Computed values

At the r²SCAN-D4//ωB97X-D3(BJ) level, gaseous SiH2=NH (name: silanimine) shows an ionization energy (adiabatic) of 9.04 eV. According to HSE06 (relaxed in HSE06), nitrogen substituting for oxygen in amorphous indium gallium zinc oxide (In:Ga:Zn = 1:4:1) (at an O site with original bond lengths of 1.85, 1.90 and 2.13 Å (Ga–O) and 2.20 Å (Zn–O)) (remark: a learned potential made the glass; not checked against measurements, and a related check on crystals missed; one site in one model) has an energy of reaction of ½N2 with the oxygen vacancy of charge 0 to give a filled site of charge -1 (Fermi level at the bottom of the conduction band, negative if energetically favourable) of -0.20 eV and an energy of reaction of ½N2 with the oxygen vacancy of charge +2 to give a filled site of charge -1 (Fermi level at the bottom of the conduction band, negative if energetically favourable) of -0.42 eV. According to ωB97M-V//r²SCAN+rVV10, the reaction Ni* + 2 Cl* + Hhfac(g) → Ni vacancy + NiCl(hfac)(g) + HCl(g) at a top Ni atom (originally bonded to 5 Cl) on NiCl2(10-14) (surface unit cell of 1.44 nm²) (remark: r2SCAN+rVV10 missed its lab check on which materials etch) has an overall reaction energy per atom removed of 3.19 eV. According to r²SCAN+rVV10, the band of the O-H stretch of hydrogen-bonded OH bonded to two Al (the lower in wavenumber of 2 such; one mode per cell) at the reacting site after the step O-H* + O-MoF5* → (O)2MoF4* + HF (earlier: MoF6 binds at O-H and loses F as HF) on hydroxylated (0001) surface of α-Al2O3 at a bridging OH coverage of 15.3 nm⁻² (1.4 nm² supercell) (remark: not checked against measurements; the product may have lower forms) has an out-of-plane IR intensity per cell of 48 km/mol. According to ωB97M-V//ωB97X-D3(BJ), gaseous FeF2(CO)3 (name: tricarbonyldifluoroiron) (remark: not checked against measurements; spin-contaminated) has a vertical first electron affinity of 0.31 eV. At the DFT (r2SCAN) level, InGaZnO4 (R3m) with [Sb_Zn] = 7.7×10²⁰ cm⁻³ (6.25% of all Zn sites) (layered Ga/Zn ordering, periodically repeated neutral impurities of Cs symmetry, r2SCAN lattice of the pure host crystal, spin-orbit coupling not included) (remark: not checked against measurements) shows a computed mean energy of the Sb s level in the gap (above the valence band edge) of 1.29 eV, a computed bottom of the Sb s level in the gap (above the valence band edge) of 1.23 eV, a computed top of the Sb s level in the gap (above the valence band edge) of 1.33 eV, a filling of the Sb s level in the gap of 100 % and a share on Sb of the Sb s level in the gap of 28 %. According to scalar-relativistic ωB97M-V, an isolated neutral Tc–Ir atom pair (ΔE = E_pair − ΣE_atom, lowest electronic state identified) (remark: not checked against measurements) has a potential energy of interaction with the atoms 0.35 Å apart of 10995.5 eV, a potential energy of interaction with the atoms 0.4 Å apart of 7540.5 eV, a potential energy of interaction with the atoms 0.45 Å apart of 5241.2 eV, a potential energy of interaction with the atoms 0.5 Å apart of 3708.5 eV, a potential energy of interaction with the atoms 0.6 Å apart of 2001.9 eV and a potential energy of interaction with the atoms 0.7 Å apart of 1151.4 eV. At the PBEsol on r²SCAN geometries level, Mn on Al's site in Al3Sc (space group Pm-3m) shows a Mn magnetic moment of 2.68 μ_B. At the r²SCAN-D4//ωB97X-D3(BJ) level, the gas-phase dissociation guan → (CH3)2NC(N)NCH(CH3)2 + iPr (parent molecule: the neutral radical of the N,N'-diisopropyl-2-dimethylamidoguanidinato ligand) (remark: not checked against measurements) shows a bond dissociation energy (BDE) at 0 K of 2.74 eV. According to rev-vdW-DF2, CC(O)CHCO* → CHC(C)O* + CO* on Mo(111) (remark: this method missed its lab check) has an activation barrier relative to the adsorbed reactant of 0.75 eV. According to DFT (LDA), a bilayer of α-In2Se3 (fourfold side up) on α-In2Se3 (fourfold side down) in AbBcA AcBbA stacking (biaxially strained by +1%, stacking written from the bottom layer up, anion sites capitalized) (remark: not checked against measurements) has a relative energy ΔE (reference: AbBcA BaCcB stacking) of 109.12 meV per unit cell and an interlayer spacing d (between the facing atomic planes) of 3.724 Å. At the DFT (r2SCAN) level, a Ga atom (bonded to 4 O; 3.94 Å from the defect) at interstitial H (charge -1; as a hydroxyl; nearest metals Zn at 2.2 Å, Ga at 2.5 Å, Ga at 2.7 Å, In at 2.8 Å and Ga at 3.0 Å) in amorphous In-Ga-Zn oxide (In:Ga:Zn = 1:3:2) (remark: not checked against measurements; a learned potential made the glass; it may ionize in a larger cell; metals trap two of the electrons, and in HSE06 such forms are almost never as stable as charge +1; includes a lasting rearrangement of the glass; without the cell's charged background, about 0.2 eV higher per unit of positive charge; with the core hole its sign may differ) shows a Ga 1s binding energy shift without final-state effects, relative to the Ga average in the defect-free film of 0.19 eV and a Ga 1s binding energy shift in the initial-state approximation, relative to the same atom without the defect of -0.02 eV.